Simulation summary

1. HfMoN (P3m1): DFT-r2SCAN DOS within ~0.4 eV of E$_{F}$ 0.351 states/eV per atom
2. CaRuO$_{3}$ (P6$_{3}$22): DFT-r2SCAN DOS within ~0.4 eV of E$_{F}$ 0.566 states/eV per atom, polycrystalline shear modulus in the Voigt-Reuss-Hill approximation 55.93 GPa, E$_{Hill}$ 145.1 GPa, C11 157.2 GPa, C12 85.38 GPa, C13 65.47 GPa
3. Zr$_{2}$TaWC$_{4}$ (P2/m), Mo$_{\mathrm{Ta}}$, substituted fraction x = 1/4: HISS DOS within ~0.4 eV of E$_{F}$ 0.235 states/eV per atom
4. Hf$_{2}$CoGe$_{2}$ (Cmmm): DFT-PBEsol DOS within ~0.4 eV of E$_{F}$ 0.468 states/eV per atom